When trigonal AgInOS (space group P3m1) (at a pressure of 1 GPa) is calculated with revPBE, the N(E) within ~0.2 eV of EF is 0.417 states/eV per atom and the avg. Fermi velocity vF is 2.790 10⁵ m/s.